DFT results

Formula, Symmetry, Theory, Remark, Electron effective mass m* [m_0]
NaAg3TiS4, P-43m, PBEsol, -, 0.63
Ba5Sb2P2, Cc, r2SCAN+rVV10, doubtful, 1.58
Ba2Mg2As2O, I4/mmm, r2SCAN, -, 0.22
FrCdCl3, P63/mmc, r2SCAN-L, -, 0.42
B4PAsSb2, Amm2, r2SCAN, -, 0.32
Hf2TiS4Se2, Cm, N12, doubtful, 0.68
gallium(III) arsenate, I-4, LDA, -, 0.49
Au2CuPS4, I-4, SCAN+rVV10, -, 0.13
Mg2Y2Cu2As3P, Cm, PBEsol, doubtful: the gap is so narrow that the bands may be inverted, 0.48
MgLu2O4, Fd-3m, PBEsol, -, 0.37
In2GaAl2Sb5, Imm2, mTASK, -, 0.09
InAl6P4Sb3, Cm, r2SCAN, -, 0.35
La2Zr2O5Te2, I4/mmm, MS0, -, 0.80
K2MnCl5Br, I4mm, SCAN+rVV10, -, 0.85
NaCu2VSe4, P-42m, r2SCAN+SOC, doubtful, 2.71
ZrTi2Ni3Si3, P3m1, PBEsol, -, 0.80
BaPbNb2N2O4, I4mm, LAK, doubtful, 0.64
Ag3AlGa2Se6, P31m, r2SCAN, -, 0.09
NaAlP2Se4S2, P1, r2SCAN+D3(BJ)-ATM, -, 0.42
MgGa2SnAs4, I-42m, r2SCAN, -, 0.06
ZrPbO4, Cmmm, r2SCAN, -, 0.28
CsKHgO2, I4mm, PBEsol, doubtful, 0.86
CsNa2Sb, R3m, HSE06, -, 0.16
VInBiF6, P3, mBJ, doubtful, 0.93